Simulation summary

As measured, ZrSi (Pnma) has a formation enthalpy of -35 kcal/mol, or -0.759 eV/atom (B27 orthorhombic). According to DFT-LDA, alpha-ZrSi (space group Pnma) has an E_form of -1.0 eV per atom.

At the DFT (PBEsol) level, V3P (space group Pm-3n, No. 223) shows an E_form of -0.7 eV per atom.

According to DFT-LDA, CuPbF6 (space group R-3, No. 148) (remark: doubtful: it includes the strain energy of another functional's geometry) has an E_form of -1.8 eV per atom.

According to SCAN, Ba6AlGaO10 (space group I-42m, No. 121) (remark: doubtful: it includes the strain energy of another functional's geometry) has an E_form of -2.7 eV per atom.

According to DFT-LDA, Sc4S (space group R-3m, No. 166) (remark: doubtful: it includes the strain energy of another functional's geometry) has an E_form of -0.7 eV per atom.

According to r²SCAN+SOC, Ca2ZnTe3 (space group P6322) has an E_form of -1.2 eV per atom.

At the MACE-MPA-0 (machine-learned potential) level, YZr2Rh (space group P4mm) shows an E_form of -0.4 eV per atom.

According to optB88-vdW, Ba2SnO4 (barium orthostannate) (space group Fddd, No. 70) has an E_form of -2.6 eV per atom.

According to DFT (PBEsol), MgLaNi2As2 (space group P-3m1, No. 164) has an E_form of -0.8 eV per atom.

According to r2SCAN meta-GGA, LaYMn2Os2P4 (space group C222, No. 21) has an E_form of -0.8 eV per atom.

According to DFT (PBEsol), MgCdHg2Se4 (space group I-42m) has an E_form of -0.5 eV per atom.

At the RPA@r²SCAN level, WPtNi2 (space group I-4m2, No. 119) shows an E_form of -0.2 eV per atom.

At the HSE06 hybrid DFT level, MgHg3S4 (space group P-43m) shows an E_form of -0.6 eV per atom.

At the mBEEF level, Ga2Al2N3Sb (space group Cmm2, No. 35) shows an E_form of -0.3 eV per atom.

According to DFT (PBEsol), ordered AlSb0.75P0.25 (space group P-43m, No. 215) has an E_form of -0.2 eV per atom.

At the RPA@r²SCAN level, KNaAsH (space group P3m1) shows an E_form of -0.4 eV per atom.